Computed values

When an O atom (bonded to 2 In, 1 Ga and 1 Zn; to 1 In, 1 Ga and 1 Zn without the defect; 2.95 Å from the defect) at an O vacancy holding one H (charge +1; as H on metal; the missing O was bonded to 1 In and 2 Ga; nearest metals Ga at 1.8 Å, Ga at 2.0 Å, In at 2.5 Å, In at 3.2 Å and Zn at 3.2 Å) in amorphous InGaZnO4 (cooled at 270 K/ps) is calculated with r²SCAN (remark: such values missed their lab check; a learned potential made the glass; includes a lasting rearrangement of the glass), the ¹⁷O NMR quadrupolar coupling parameter C_Q is 3.58 MHz and the EFG tensor asymmetry is 0.47. We ran PBE0-D3(BJ)/SMD//B3LYP-D4 on the aqueous SiF3-OSi(OH)F2 + F⁻ reaction (Si–O cleavage, SiO2 cluster model) (3 extra explicit H2O, [etchant] = 1 M, associative pathway) (remark: this method missed its lab check; the change with temperature is unreliable) and found that its log10 of the Eyring rate constant per bond (s⁻¹) at 80 °C and 1 M etchant is 5.5. When gaseous Ir(C2H4)Cp is calculated with ωB97X-D3(BJ), the dipole moment is 1.53 D. When an O atom (bonded to 1 In, 1 Ga and 2 Zn; 2.66 Å from the defect) at interstitial H (charge +1; as a hydroxyl; nearest metals In at 2.6 Å, In at 2.6 Å, In at 2.7 Å, Ga at 2.8 Å and Ga at 2.9 Å) in amorphous In-Ga-Zn-O (In:Ga:Zn = 3:1:2) is calculated with r²SCAN (remark: such values missed their lab check; a learned potential made the glass), the ¹⁷O NMR quadrupolar coupling parameter C_Q is 2.39 MHz and the EFG tensor asymmetry is 0.31.